Within MACE-MPA-0 (machine-learned potential), substitutional Co on the Zn site in orthorhombic ZrZnInAl [No. 47] (1 out of 8) is found to have a substitutional energy of 0.35 eV. Within PBEsol, substitutional Hg on the Au site in fischesserite Ag3AuSe2 (1 out of 4) (remark: doubtful) is found to have a substitutional energy of 0.37 eV. Within PET-OMat-S (machine-learned potential), substitutional Au on the Zn site (site 2 of 2) in orthorhombic CdHgZnS3 [No. 25] (1 out of 4) is found to have a substitutional energy of 2.30 eV. Within HSE06, substitutional Mn on the Mg site in rhombohedral MgCN2 [No. 166] (1 out of 8) (remark: doubtful: it includes the strain energy of another functional's geometry) is found to have a substitutional energy of 1.43 eV.